First-principles data

When an In atom (bonded to 5 O at 2.02 to 2.19 Å) in low-density amorphous InGaZnO4 (5.24 g/cm³) (pristine, quenched model 8) is calculated with r2SCAN with semicore states (remark: such values missed their lab check, which had only other elements; a learned potential made the glass), the ¹¹⁵In quadrupolar coupling constant C_Q is -247 MHz.